Simulation summary

DFT (r2SCAN) gives the molybdenum osmium iridium boride MoOsIrB (space group P3̄m1, No. 164) a calculated bandgap of 0.0 eV.

r2SCAN+rVV10 gives Ca₃GeSe₂S₂ (space group Cm, No. 8) a density of 3.58 g/cm³, a formation energy ΔEcp relative to the most competing phases of 33 meV/atom and a cohesive energy per atom of 4.64 eV/atom.

SCAN gives Cu₂ZnSiSe₄ (space group P4̄2m, No. 111) an atomic volume of 21 Å3/atom.

r2SCAN+rVV10 predicts that HfSnO4 (space group Pnc2) has a calculated bandgap of 3.8 eV.